First-principles data

At the PBEsol level, the (100) facet of anduoite (ruthenium diarsenide) (10.9 Å film) shows a surface energy of 2.28 J/m². At the PBEsol level, the (001) facet of PtPb₄ (space group Ccce, no. 68) (10.0 Å film) shows a surface energy of 0.64 J/m². At the PBEsol level, the (100) facet of TaNbO₅ (space group Pmn2₁, no. 31) (5.7 Å film) (remark: doubtful: it includes the strain energy of another functional's geometry) shows a surface energy of 0.77 J/m². According to PBE, the (100) surface of Pt2InAs (space group Pmn21) (3.7 Å film) (remark: doubtful: it includes the strain energy of another functional's geometry) has a surface energy of 0.65 J/m². At the LDA level, the (111) surface of Ru (space group Fm-3m) (11.0 Å film) (remark: doubtful: it includes the strain energy of another functional's geometry) shows a surface energy of 2.87 J/m². According to rev-vdW-DF2, the (112̄0) facet of Al₃PAs₂ (space group P3m1, no. 156) (9.9 Å film) (remark: doubtful: it includes the strain energy of another functional's geometry) has a surface energy of 0.94 J/m². According to r²SCAN, the (001) facet of Pt2Mo-type VNi₂ (space group Immm, no. 71) (18.8 Å film) (remark: doubtful: it includes the strain energy of another functional's geometry) has a surface energy of 2.97 J/m². At the r²SCAN level, the (001) facet of bcc iron (17.0 Å film) (remark: doubtful: it includes the strain energy of another functional's geometry) shows a surface energy of 2.35 J/m². Experimentally, Fe (δ, Im-3m) has a mean surface energy of 2.22 J/m² (high temperature, printed temperature unit doubtful).